Simulation summary

cubic strontium titanate (110)/cubic copper niobium selenide (110) stack, lattice match 2 by r2SCAN+rVV10 → work per unit area to separate the interface into two free surfaces 0.819 J/m2, shortest interatomic distance across the interface 1.91 Å, interfacial dipole -0.332 eV
two-layer SnBi₂Se₄ by r2SCAN+rVV10 → k_n 35.6 GPa/nm, tangential stiffness 17.4 GPa/nm, spacing between the closest atomic planes of the two layers 2.78 Å
orthorhombic scandium(III) telluride (001)/half-Heusler NdPdBi(110) stack by r2SCAN+rVV10 → work per unit area to separate the interface into two free surfaces 0.997 J/m2, shortest interatomic distance across the interface 2.73 Å, interfacial dipole 0.883 eV
WSTe on MoTeS by r2SCAN+rVV10 (remark: unreliable, as it has next to no gap) → adhesion energy 18.9 meV/Å², van der Waals gap 3.60 Å, interfacial dipole -0.554 eV
O₇Rb₂Se₂ (C2/c) by r2SCAN → calculated smallest direct gap 4.12 eV
CrRh on amorphous ZrO2 by r2SCAN (remark: a learned potential made the glass; this method failed a lab check: effective work function on HfO₂) → effective metal work function 4.30 eV
Pnma GdScO3(001) on P-4m2 InGaP2(100) [zincblende (110)] by r2SCAN+rVV10 → work per unit area to separate the interface into two free surfaces 1.52 J/m2, shortest interatomic distance across the interface 1.92 Å, interfacial dipole -1.45 eV
Pnma LaYO3(100) on P4/nmm NdOCl(001) by r2SCAN+rVV10 with HSE06 band edges (remark: 4f levels left out) → valence-band edge of the film above that of the substrate 1.51 eV, conduction-band edge of the film above that of the substrate 1.92 eV
tetragonal Ba₃In₂O₆(001) on cubic sodium bromide (100), lattice match 2 by r2SCAN+rVV10 with HSE06 band edges → valence-band edge of the film above that of the substrate 0.932 eV, conduction-band edge of the film above that of the substrate -2.29 eV
bcc vanadium(100)/cubic zinc aluminate (100) stack, lattice match 2 by r2SCAN+rVV10 → shortest interatomic distance across the interface 1.89 Å, interfacial dipole 0.000104 eV
orthorhombic germanium difluoride (011) on rhombohedral gallium borate (10-11) by r2SCAN+rVV10 with HSE06 band edges → valence-band edge of the film above that of the substrate 1.25 eV, conduction-band edge of the film above that of the substrate 0.0882 eV
rhombohedral CaPdF₆(01-12)/hexagonal zinc oxide (11-20) stack by r2SCAN+rVV10 → work per unit area to separate the interface into two free surfaces 0.914 J/m2, shortest interatomic distance across the interface 2.05 Å, interfacial dipole 0.765 eV